{"formula": "Hf2Ti3Fe8Sb3", "sg": "Pm-3m", "xc": "DFT-r2SCAN", "magnetic moment [μB per atom]": 0.0}
{"formula": "Sr8Ti7VN16", "sg": "P4mm", "xc": "DFT-r2SCAN", "magnetic moment [μB per atom]": 0.0}
{"formula": "Ba6Si", "sg": "P-62m", "xc": "DFT-r2SCAN", "magnetic moment [μB per atom]": 0.0}
{"formula": "TiMo4Ga2", "sg": "P2/c", "xc": "DFT-r2SCAN", "magnetic moment [μB per atom]": 0.0}